First-principles data

Q: What does transition-state theory on HSE06-D3(BJ)//r2SCAN+rVV10 give for the reaction C3H7O* + H2O → iPrOH + OH* at a full inhibitor layer of isopropanol (bound by iPrOH + OH* → C3H7O* + H2O; 5.0 per nm²) on amorphous HfO2 with 6.7 OH per nm² (1.19 nm² cell, gas at 10 Pa) (remark: r2SCAN+rVV10 missed its lab check on layers' densities and losses; an unconfirmed saddle; one patch of a glass that a learned potential made; the top comes before the co-reactant splits; with estimated vibrations)?
A: The Arrhenius activation energy of the reaction from the adsorbed state (250 °C) is 0.88 eV, the log10 of the rate constant of the reaction from the adsorbed state in s⁻¹ (250 °C) is 6.9 and the log10 of the reaction probability per collision (250 °C) is -3.9.